We ran WC on Mo3Al3Si2Ge (#5) (remark: doubtful: it includes the strain energy of another functional's geometry) and found that its E_mix (ref. MoAlGe and MoAlSi, both P3212) is 2.684 meV atom⁻¹.